6H-silicon carbide in #186, started as P63mc; vdW-DF-C09 (remark: doubtful: it includes the strain energy of another functional's geometry); ΔE relative to R3m -0.61 meV/atom